Computed values

Formula  Space group  Case  Method  Remark  Defect formation energy [eV]
monoclinic Ag₂In₆Sn  Cm  neutral Sn antisite on the In site (site 6 of 6), 27-atom host supercell, chemical potentials taken from the elemental phases  r²SCAN+SOC  -  0.25
cubic ZrSc₃N₄  Pm-3m  neutral vacancy on the Sc sublattice, 32-atom host supercell, chemical potentials taken from the elemental phases  SevenNet-l3i5 (machine-learned potential)  -  5.23
rhombohedral Cd₄Zn₃S₅Te₂  R3m  neutral Te antisite on the Cd site (site 2 of 4), 42-atom host supercell, chemical potentials taken from the elemental phases  PET-OMAD-S (machine-learned potential)  -  2.87
hexagonal BaAu₃Ga₂  P6/mmm  neutral H interstitial defect, 36-atom host supercell, chemical potentials taken from the elemental phases  r²SCAN+SOC  doubtful: it includes the strain energy of another functional's geometry  0.34
tetragonal ZrIrRhIn  I-4m2  neutral Rh antisite on the Zr site, 32-atom host supercell, chemical potentials taken from the elemental phases  BEEF-vdW  doubtful: it includes the strain energy of another functional's geometry  2.18
ScAgZrSe4  Imma  neutral Zr vacancy, 28-atom cell, from the pure elements  MS1  doubtful: it includes the strain energy of another functional's geometry  7.17
hexagonal ScTiSnN  P6₃mc  neutral vacancy on the Ti sublattice, 32-atom host supercell, chemical potentials taken from the elemental phases  HSE06  doubtful: it includes the strain energy of another functional's geometry  2.18
Ga3AlAs2Sb2  P1  neutral H interstitial, 32-atom cell, from the pure elements  r²SCAN+D4  doubtful: it includes the strain energy of another functional's geometry  1.34
triclinic In₃Ga₅P₂As₆  P1  neutral vacancy on the P sublattice (site 2 of 2), 32-atom host supercell, chemical potentials taken from the elemental phases  r²SCAN+SOC  doubtful: it includes the strain energy of another functional's geometry  2.92
tetragonal SrHfPd₂  P4/mmm  neutral Hf antisite on the Pd site, 32-atom host supercell, chemical potentials taken from the elemental phases  r²SCAN-L  doubtful: it includes the strain energy of another functional's geometry  3.40
trigonal Pd₂Au₃In₃  P31m  neutral Pd antisite on the In site, 24-atom host supercell, chemical potentials taken from the elemental phases  r2SCAN  -  0.52
Hf2Ti2VN5  R-3m  neutral Hf-on-V antisite, 40-atom cell, from the pure elements  HSE06  doubtful: it includes the strain energy of another functional's geometry  -2.08